DFT results

Within r2SCAN+rVV10, Cd3Ta6O11 (P-3m1) is found to have a mean atomic volume of 12.8 Å^3/atom.